First-principles data

We ran HSE06 on r2SCAN geometries on a Ga atom (neighbours O at 1.82, 1.82 and 1.85 Å; nearest metal Ga at 2.90 Å; 2.4 Å from the defect) at an O vacancy holding one H (charge 0; as H on metal; the missing O was bonded to 1 In, 1 Ga and 1 Zn; nearest metals Zn at 1.7 Å, In at 2.0 Å, Ga at 2.4 Å, Ga at 3.4 Å and Ga at 3.6 Å) in amorphous InGaZnO4 (cooled at 3 K/ps) (remark: not checked against measurements; a learned potential made the glass; this method's Ga and In couplings were 30 to 70% too small in two measured radicals; the isotropic part lacks core polarization; this form is never the stable one in HSE06) and found that its A_iso(⁶⁹Ga) is 735 MHz, its smallest-magnitude ⁶⁹Ga A-tensor principal value is 684 MHz, its intermediate-magnitude principal value of the ⁶⁹Ga hyperfine tensor is 691 MHz and its largest-magnitude principal value of the ⁶⁹Ga hyperfine tensor is 829 MHz.

We ran LAK on r2SCAN geometries on a Ga atom (neighbours O at 1.80, 1.83, 1.85 and 1.90 Å; nearest metal Ga at 2.78 Å; 4.29 Å from the defect) at an O vacancy (charge +1; the missing O was bonded to 2 Ga; nearest metals Ga at 1.9 Å, Ga at 2.9 Å, Ga at 3.1 Å, Ga at 3.4 Å and Ga at 3.5 Å) in a-Ga2O3 (remark: not checked against measurements; a learned potential made the glass; the isotropic part lacks core polarization; this form is never the stable one in HSE06) and found that its A_iso(⁶⁹Ga) is 22.8 MHz, its smallest-magnitude ⁶⁹Ga A-tensor principal value is 21.2 MHz, its intermediate-magnitude principal value of the ⁶⁹Ga hyperfine tensor is 21.9 MHz and its largest-magnitude principal value of the ⁶⁹Ga hyperfine tensor is 25.4 MHz.